{"formula": "O vacancy with 2 H atoms added near the interface between orthorhombic Hf0.5Zr0.5O2(100) and amorphous SiO2", "case": "in orthorhombic Hf0.5Zr0.5O2, 5.9 Å from interface 1", "xc": "HSE06", "remark": "one site in one model; this method missed its lab check", "defect charge transition energy (+2/0) above the valence band edge of orthorhombic Hf0.5Zr0.5O2 [eV]": 3.42, "defect charge transition energy (0/-1) above the valence band edge of orthorhombic Hf0.5Zr0.5O2 [eV]": 4.91, "defect charge transition energy (-3/-4) above the valence band edge of orthorhombic Hf0.5Zr0.5O2 [eV]": 5.51}
{"formula": "an O vacancy near the interface of orthorhombic Hf0.5Zr0.5O2(100) on amorphous Al2O3", "case": "2.9 Å into the amorphous Al2O3 from interface 2, at a site bonded to 3 Al", "xc": "TASK", "remark": "one site in one model; a lower structure may be missing; the same calculation in HSE06 missed its lab check", "defect charge transition energy (+2/0) above the valence band edge of orthorhombic Hf0.5Zr0.5O2 [eV]": 4.81}